Cs₂Ag₂HfSe₂S₂ in C2; GGA-PBEsol; hole effective mass (harmonic mean over directions) 0.835 m0; arithmetic mean of the Voigt and Reuss shear moduli 13.81 GPa; aggregate Young's modulus Y (VRH) 35.02 GPa; highest zone-center phonon frequency of the computed cell 353.4 1/cm; enthalpy of mixing ΔH_mix from the C222 end members Cs₂Ag₂HfSe₄ and Cs₂Ag₂HfS₄ 1.378 meV/atom; νH 0.268
Nb₂CrMn in Fm-3m, under uniaxial strain of -2% in the [001] direction; r²SCAN; crystal density 8.510 g cm⁻³; mean NN distance 2.648 Å; shortest Cr–neighbor distance in the first coordination shell 2.648 Å; maximum first-shell bond length around chromium 2.648 Å; average Poisson strain 0.494 %
CsNdO2 in R-3m, at 2 GPa; r2SCAN+SOC; maximum site-projected spin moment 2.649 μB; maximum absolute m_orb over all atomic sites 0.568 μB
SiGeO4 in P1, +1% biaxial strain in the (100) plane; HSE; computed direct band gap 6.427 eV
SrGe2S3 in P-3m1; DFT-LDA; computed direct band gap 0.759 eV
Sc₆CoO₁₂ in R-3; PBEsol+SOC; electronic density of states near the Fermi level (within about 0.4 eV) 0.482 states/eV per atom; maximum site-projected spin moment 1.493 μB; maximum absolute m_orb over all atomic sites 0.042 μB
Ta₂WCO₂ in Amm2, keeping the Ta₂WCN₂ lattice; SCAN; electronic density of states near the Fermi level (within about 0.2 eV) 0.509 states/eV per atom
NiGeO3 in R3c; PBEsol+DMFT (remark: not the ground state); computed bandgap 2.70 eV
PdPtAl₄ in P4/mmm; HSEsol; computed bandgap 0.00 eV
Sc₃C in R-3m; HSE; electronic density of states near the Fermi level (within about 0.2 eV) 0.886 states/eV per atom; mean Fermi speed 2.154 10⁵ m/s
MgY₂SiO₆ in I4/m; SevenNet-0 (machine-learned potential); formation energy -3.12 eV atom⁻¹
CaYPd4Ga2 in P-6m2; MACE-MPA-0 (machine-learned potential); formation energy -0.82 eV atom⁻¹
GeSb₄STe₆ in P-3m1; rVV10; V/N 31.8 A^3/atom
Au₂Cu₂SnIn in I4mm; r2SCAN+rVV10; computed bandgap 0.00 eV
SrZn₂Ga in R-3m; HSE; V/N 23.6 A^3/atom
ordered Ba₀.₅Sr₀.₅Al₂ in Imm2; HISS; computed bandgap 0.00 eV
VTl₂F₄ in I4/mmm, +1.6% equibiaxial strain in (001); r²SCAN; V/N 17.4 A^3/atom
TiClI3 in P63mc; MACE-MPA-0+D3(BJ) (machine-learned potential); lowest optical-branch frequency at the BZ center (negative for an imaginary mode) 26.27 1/cm
Cu2AlGaS4 in I-4; SCAN; computed bandgap 1.63 eV
TaIr₅ in Cmmm, -0.75% equibiaxial strain in (001); r²SCAN; lowest optical-branch frequency at the BZ center (negative for an imaginary mode) 115.5 1/cm
HfZr₃V₄N₄ in I4mm; GGA-PBEsol; compression modulus 236 GPa
ordered CdS₀.₄Se₀.₆ in R3m; PET-OMat-S+D3(BJ) (machine-learned potential); formation energy -0.60 eV atom⁻¹
KPbIrH₆ in F-43m; LC-ωPBE; computed direct band gap 7.910 eV; C11 69.44 GPa; C12 28.19 GPa; C44 -20.49 GPa
YNi2Al in P4/mmm, on the lattice of ScNi2Al; HSE; electronic density of states near the Fermi level (within about 0.2 eV) 0.390 states/eV per atom; mean Fermi speed 6.576 10⁵ m/s